According to PBEsol on HSE06 geometries, Ir on the Si site in alpha-quartz SiO2 (charge 0, spin 3/2, about C1 symmetry, nucleus: Ir with 4 O at 1.84 to 1.86 Å, part of the defect and with the most spin) (remark: transition-metal guests' couplings missed their lab check; the orbital term is left out, and may be large; the isotropic part lacks core polarization) has an axial ¹⁹³Ir hyperfine coupling b (A∥ = a + 2b) of -2.02 MHz.

According to r2SCAN on HSE06 geometries, Ir on the Ga site in InGaZnO4 (space group P2/m) (Ga and Zn ordered in rows, charge +3, spin 1/2, about Cs symmetry, nucleus: Ir with 5 O at 1.79 to 2.04 Å, part of the defect and with the most spin) (remark: transition-metal guests' couplings missed their lab check; the orbital term is left out, and may be large; the isotropic part lacks core polarization; in a test radical the isotropic part was over 25% off the all-electron value) has an axial ¹⁹³Ir hyperfine coupling b (A∥ = a + 2b) of -15.5 MHz.